First-principles data

orthorhombic Ta₆MoRh (space group Cmmm) was studied in HSE06, where its volume equals 17.0 Å³/atom. Within SCAN+rVV10, orthorhombic Cs₂TlCl₃ (space group Immm) (+1.5% biaxial strain parallel to (001), zero out-of-plane strain) is found to have an energy relative to the unstrained cell of 1.604 meV/atom and a mean in-plane stress, positive in tension of 0.560 GPa. Within PET-MAD-S 1.6 (machine-learned potential), Pd3Cu2Ge (space group Cmmm) (-3% uniaxial strain along [010], other dimensions held) (remark: without LO-TO splitting) is found to have a top optical phonon of 230 cm-1. Cd3Zn2Se2Te3 (space group R3m) (-1.5% biaxial strain in the (0001) plane) was studied in LDA (remark: doubtful: the gap is so narrow that the bands may be crossed or inverted), where its theoretical band gap equals 0.11 eV.